DFT results

1. Os [No. 194]: r2SCAN resistivity–mean free path product in the basal plane 6.520 10⁻¹⁶ Ω m², ρλ figure of merit for c-axis transport 4.342 10⁻¹⁶ Ω m²
2. CoCuAl3 [No. 156]: PBEsol resistivity–mean free path product in the basal plane 12.93 10⁻¹⁶ Ω m², ρλ figure of merit for c-axis transport 24.16 10⁻¹⁶ Ω m², Hill-averaged Poisson ratio 0.230, longitudinal acoustic velocity (polycrystalline average) 7.168 km s⁻¹, transverse sound velocity vt of the polycrystalline aggregate 4.243 km s⁻¹, Debye temperature ΘD from the average sound velocity 583.1 K
3. TiTaRu2 [No. 187]: r2SCAN resistivity–mean free path product in the basal plane 7.438 10⁻¹⁶ Ω m², ρλ figure of merit for c-axis transport 12.02 10⁻¹⁶ Ω m²
4. hcp Sr: PBEsol resistivity–mean free path product in the basal plane 44.48 10⁻¹⁶ Ω m², ρλ figure of merit for c-axis transport 20.81 10⁻¹⁶ Ω m²
5. hcp Cd: r2SCAN resistivity–mean free path product in the basal plane 13.52 10⁻¹⁶ Ω m², ρλ figure of merit for c-axis transport 12.10 10⁻¹⁶ Ω m²
6. Ir, under biaxial strain of +1.5% in the (001) plane: PBEsol resistivity–mean free path product in the basal plane 3.639 10⁻¹⁶ Ω m², ρλ figure of merit for c-axis transport 3.863 10⁻¹⁶ Ω m², strain energy 13.52 meV atom⁻¹, avg. in-plane stress (+ = tension) 9.856 GPa
7. alpha-Ti [No. 194], under biaxial strain of +1.6% in the (0001) plane: AM05 resistivity–mean free path product in the basal plane 11.83 10⁻¹⁶ Ω m², ρλ figure of merit for c-axis transport 10.55 10⁻¹⁶ Ω m², strain energy 4.942 meV atom⁻¹, avg. in-plane stress (+ = tension) 3.107 GPa
8. L12 YIn3, under biaxial strain of +1% in the (001) plane: r2SCAN resistivity–mean free path product in the basal plane 12.16 10⁻¹⁶ Ω m², ρλ figure of merit for c-axis transport 10.45 10⁻¹⁶ Ω m², strain energy 1.894 meV atom⁻¹, avg. in-plane stress (+ = tension) 1.167 GPa
9. W2Mo [No. 164]: PBE resistivity–mean free path product in the basal plane 7.686 10⁻¹⁶ Ω m², ρλ figure of merit for c-axis transport 7.370 10⁻¹⁶ Ω m²
10. hexagonal WC [P-6m2], +1% biaxial strain in the (0001) plane: PBE resistivity–mean free path product in the basal plane 23.75 10⁻¹⁶ Ω m², ρλ figure of merit for c-axis transport 31.95 10⁻¹⁶ Ω m², strain energy 5.512 meV atom⁻¹, avg. in-plane stress (+ = tension) 8.357 GPa
11. β-Sn [No. 141]: r2SCAN resistivity–mean free path product in the basal plane 8.259 10⁻¹⁶ Ω m², ρλ figure of merit for c-axis transport 9.696 10⁻¹⁶ Ω m²
12. D022 TiAl3 [No. 139]: r2SCAN resistivity–mean free path product in the basal plane 13.90 10⁻¹⁶ Ω m², ρλ figure of merit for c-axis transport 15.06 10⁻¹⁶ Ω m²
13. rock-salt ZrC [Fm-3m], +2.25% biaxial strain in the (001) plane: BLYP resistivity–mean free path product in the basal plane 32.40 10⁻¹⁶ Ω m², ρλ figure of merit for c-axis transport 34.83 10⁻¹⁶ Ω m², strain energy 17.96 meV atom⁻¹, avg. in-plane stress (+ = tension) 9.083 GPa
14. RuCoNiAl3 [No. 99]: PBEsol resistivity–mean free path product in the basal plane 12.89 10⁻¹⁶ Ω m², ρλ figure of merit for c-axis transport 25.81 10⁻¹⁶ Ω m², Hill-averaged Poisson ratio 0.256, longitudinal acoustic velocity (polycrystalline average) 7.053 km s⁻¹, transverse sound velocity vt of the polycrystalline aggregate 4.038 km s⁻¹, Debye temperature ΘD from the average sound velocity 581.5 K
15. Hf2TiC3 [No. 164]: r2SCAN resistivity–mean free path product in the basal plane 26.60 10⁻¹⁶ Ω m², ρλ figure of merit for c-axis transport 24.87 10⁻¹⁶ Ω m², Hill-averaged Poisson ratio 0.195, longitudinal acoustic velocity (polycrystalline average) 6.928 km s⁻¹, transverse sound velocity vt of the polycrystalline aggregate 4.264 km s⁻¹, Debye temperature ΘD from the average sound velocity 616.6 K
16. Al, +2% uniaxial deformation along [001], cell otherwise fixed: PBEsol resistivity–mean free path product in the basal plane 5.122 10⁻¹⁶ Ω m², ρλ figure of merit for c-axis transport 4.914 10⁻¹⁶ Ω m², strain energy 2.371 meV atom⁻¹, uniaxial stress (tension positive) 2.216 GPa
17. TaNbSi [No. 156]: PW91 resistivity–mean free path product in the basal plane 11.65 10⁻¹⁶ Ω m², ρλ figure of merit for c-axis transport 17.15 10⁻¹⁶ Ω m²
18. MoGe [No. 187]: revPBE resistivity–mean free path product in the basal plane 25.79 10⁻¹⁶ Ω m², ρλ figure of merit for c-axis transport 13.86 10⁻¹⁶ Ω m²
19. Pd, under biaxial strain of +0.75% in the (001) plane: r2SCAN resistivity–mean free path product in the basal plane 4.441 10⁻¹⁶ Ω m², ρλ figure of merit for c-axis transport 4.491 10⁻¹⁶ Ω m², strain energy 0.700 meV atom⁻¹, avg. in-plane stress (+ = tension) 0.789 GPa
20. ZrS [No. 129]: PBEsol resistivity–mean free path product in the basal plane 6.489 10⁻¹⁶ Ω m², ρλ figure of merit for c-axis transport 20.35 10⁻¹⁶ Ω m²
21. TaW2 [No. 139]: r2SCAN resistivity–mean free path product in the basal plane 9.596 10⁻¹⁶ Ω m², ρλ figure of merit for c-axis transport 11.65 10⁻¹⁶ Ω m²
22. HfNbC2 [No. 166]: PBEsol resistivity–mean free path product in the basal plane 10.97 10⁻¹⁶ Ω m², ρλ figure of merit for c-axis transport 9.762 10⁻¹⁶ Ω m²
23. RuNiSi4 [P4/mmm]: r2SCAN resistivity–mean free path product in the basal plane 11.20 10⁻¹⁶ Ω m², ρλ figure of merit for c-axis transport 18.34 10⁻¹⁶ Ω m², Hill-averaged Poisson ratio 0.360, longitudinal acoustic velocity (polycrystalline average) 6.651 km s⁻¹, transverse sound velocity vt of the polycrystalline aggregate 3.107 km s⁻¹, Debye temperature ΘD from the average sound velocity 433.6 K
24. Ta2WN3 [No. 189]: PBEsol resistivity–mean free path product in the basal plane 14.79 10⁻¹⁶ Ω m², ρλ figure of merit for c-axis transport 8.213 10⁻¹⁶ Ω m², Hill-averaged Poisson ratio 0.313, longitudinal acoustic velocity (polycrystalline average) 6.008 km s⁻¹, transverse sound velocity vt of the polycrystalline aggregate 3.136 km s⁻¹, Debye temperature ΘD from the average sound velocity 468.9 K
25. HfWNbC3 [No. 156]: PBEsol resistivity–mean free path product in the basal plane 13.10 10⁻¹⁶ Ω m², ρλ figure of merit for c-axis transport 12.69 10⁻¹⁶ Ω m², Hill-averaged Poisson ratio 0.232, longitudinal acoustic velocity (polycrystalline average) 6.954 km s⁻¹, transverse sound velocity vt of the polycrystalline aggregate 4.106 km s⁻¹, Debye temperature ΘD from the average sound velocity 607.6 K
26. MoP [P-6m2]: PBE resistivity–mean free path product in the basal plane 12.56 10⁻¹⁶ Ω m², ρλ figure of merit for c-axis transport 9.002 10⁻¹⁶ Ω m²
27. Pd2AuInSn [No. 156]: PBEsol resistivity–mean free path product in the basal plane 9.970 10⁻¹⁶ Ω m², ρλ figure of merit for c-axis transport 15.76 10⁻¹⁶ Ω m², Hill-averaged Poisson ratio 0.378, longitudinal acoustic velocity (polycrystalline average) 3.915 km s⁻¹, transverse sound velocity vt of the polycrystalline aggregate 1.734 km s⁻¹, Debye temperature ΘD from the average sound velocity 218.6 K
28. Ba2N [No. 166], under biaxial strain of +3% in the (0001) plane: r2SCAN resistivity–mean free path product in the basal plane 26.91 10⁻¹⁶ Ω m², ρλ figure of merit for c-axis transport 153.6 10⁻¹⁶ Ω m²
29. L10 AuCu [P4/mmm], +0.5% biaxial strain in the (001) plane: PBEsol resistivity–mean free path product in the basal plane 7.577 10⁻¹⁶ Ω m², ρλ figure of merit for c-axis transport 8.709 10⁻¹⁶ Ω m², strain energy 0.278 meV atom⁻¹, avg. in-plane stress (+ = tension) 0.550 GPa
30. B2 CoAl [No. 221], +2.25% biaxial strain parallel to (111), zero out-of-plane strain: r2SCAN resistivity–mean free path product in the basal plane 19.99 10⁻¹⁶ Ω m², ρλ figure of merit for c-axis transport 21.01 10⁻¹⁶ Ω m², strain energy 16.89 meV atom⁻¹, avg. in-plane stress (+ = tension) 10.14 GPa
31. Hf2VCN2 [No. 156]: PBEsol resistivity–mean free path product in the basal plane 9.704 10⁻¹⁶ Ω m², ρλ figure of merit for c-axis transport 19.06 10⁻¹⁶ Ω m², Hill-averaged Poisson ratio 0.228, longitudinal acoustic velocity (polycrystalline average) 6.602 km s⁻¹, transverse sound velocity vt of the polycrystalline aggregate 3.920 km s⁻¹, Debye temperature ΘD from the average sound velocity 587.0 K
32. dhcp Ag, 7.5 GPa: PBEsol resistivity–mean free path product in the basal plane 8.184 10⁻¹⁶ Ω m², ρλ figure of merit for c-axis transport 8.481 10⁻¹⁶ Ω m²